* bilayer of GaSe-type Ga2SeTe (Se-Ga-Ga-Te from the bottom) on ZrSe2 midway between AbC AccA and AbC BaaB stacking, sites labeled bottom to top, uppercase for anions and lowercase for cations, strained to the same lattice parameter: HSE06-D3(BJ) on r2SCAN+rVV10 geometries (remark: not checked against measurements) potential step (top vacuum minus bottom vacuum) 337.9 mV
* gallium zinc oxide (amorphous, 1 Ga per 1 Zn), O atom (bonded to 2 Ga and 1 Zn; 3.41 Å from the defect) at an O vacancy holding one H (charge +1; as H on metal; the missing O was bonded to 3 Ga; nearest metals Ga at 1.9 Å, Ga at 2.4 Å, Ga at 2.8 Å, Zn at 2.9 Å and Zn at 3.4 Å): LAK on r2SCAN geometries (remark: such values missed their lab check; a learned potential made the glass) ¹⁷O quadrupole coupling constant (C_Q) 4.36 MHz
* single Cd atom on unsupported 1H-phase MoTe2 monolayer with one substitutional O at an upper-face Te site, adatom arriving from the upper side, at its relaxed position: r2SCAN+rVV10 (remark: this method missed its lab check) height above the mid-plane of the sheet 3.65 Å
* an extra Sn atom in amorphous SiBCN with 8% H, Fermi level at mid-gap: PBEsol on r2SCAN geometries (remark: not checked against measurements; the glass is a bond-switching model; no lower charge was tried; the guest binds to a flaw of the glass in some cells; this method may prefer other sites) ground-state charge state 0.00 e